Calculated properties

Q: What does GGA-PBEsol give for MgZnO₂ [P3m1, trigonal]?
A: The formation energy per atom is -2.13 eV per atom.

Q: What does revPBE give for NaLaSn₂O₆ [I4̄2m, tetragonal] (remark: doubtful: it includes the strain energy of another functional's geometry)?
A: The formation energy per atom is -1.92 eV per atom.

Q: What does SevenNet-0 (machine-learned potential) give for Sc3InN4 [C2/m] (C2/m order with 46% unlike pairs)?
A: The formation energy per atom is -1.42 eV per atom.

Q: What does GGA-PBEsol give for cubic CsPbBr3 [Pm-3m]?
A: The formation energy per atom is -1.40 eV per atom.

Q: What does PW91 give for rutile HfO₂ (remark: doubtful: it includes the strain energy of another functional's geometry)?
A: The formation energy per atom is -3.49 eV per atom.
In the lab, HfO2 (phase not stated) shows a formation enthalpy of -1140 kJ/mol (293 K).

Q: What does vdW-DF-cx give for AgCoPdSn [Pm]?
A: The formation energy per atom is 0.01 eV per atom.

Task: estimate the TPSS result for TiBrCl [P4/nmm, tetragonal] (remark: doubtful: it includes the strain energy of another functional's geometry).
Answer: formation energy per atom -1.12 eV per atom

Task: estimate the GGA-PBEsol result for FeMnGe [P6₃/mmc, hexagonal].
Answer: formation energy per atom -0.07 eV per atom

Q: What does GGA-PBEsol give for behierite (BTaO₄)?
A: The formation energy per atom is -2.79 eV per atom.

Q: What does GGA-PBEsol give for rock-salt SnSb?
A: The formation energy per atom is -0.03 eV per atom.

Q: What does MACE-MPA-0+D3(BJ) (machine-learned potential) give for ZnSnPAs [I2₁2₁2₁, orthorhombic]?
A: The formation energy per atom is -0.16 eV per atom.

Task: estimate the GGA-PBEsol result for Zn₂TeSe [R3̄m, rhombohedral] (remark: doubtful).
Answer: formation energy per atom -0.27 eV per atom

Q: What does r²SCAN+rVV10 give for InB₅As₆ [Amm2, orthorhombic] (remark: doubtful: it includes the strain energy of another functional's geometry)?
A: The formation energy per atom is 0.50 eV per atom.

Task: estimate the optB88-vdW result for LiInNCl [R3m, rhombohedral].
Answer: formation energy per atom -0.92 eV per atom

Q: What does SevenNet-l3i5 (machine-learned potential) give for Ti₂InC [P6₃/mmc, hexagonal]?
A: The formation energy per atom is -0.73 eV per atom.

Task: estimate the GGA-PBE result for YPb₂NbO₆ [P4/mmm, tetragonal] (remark: doubtful: it includes the strain energy of another functional's geometry).
Answer: formation energy per atom -2.13 eV per atom

Q: What does GGA-PBE give for ZrTiS4 [P4/nbm] (started as Pban)?
A: The formation energy per atom is -1.19 eV per atom.

Task: estimate the DFT-LDA result for Ru3ZrN4 [C2/m].
Answer: formation energy per atom -0.53 eV per atom

Q: What does MACE-MPA-0 (machine-learned potential) give for KNa₂PS₄ [I4̄2m, tetragonal]?
A: The formation energy per atom is -0.93 eV per atom.

Task: estimate the GGA-PBE result for SmMn6Ge6 [P6/mmm].
Answer: formation energy per atom -0.29 eV per atom

Task: estimate the GGA-PBE result for FeCoSi₄ [Cmce, orthorhombic].
Answer: formation energy per atom -0.40 eV per atom

Task: estimate the DFT-LDA result for PbHg₆S₇ [R3m, rhombohedral].
Answer: formation energy per atom -0.44 eV per atom

Q: What does GGA-PBEsol give for MgSnSi₂O₇ [C2, monoclinic] (remark: doubtful: it includes the strain energy of another functional's geometry)?
A: The formation energy per atom is -2.56 eV per atom.

Q: What does SevenNet-0 (machine-learned potential) give for Zn₃InGaO₆ [R3m, rhombohedral]?
A: The formation energy per atom is -1.60 eV per atom.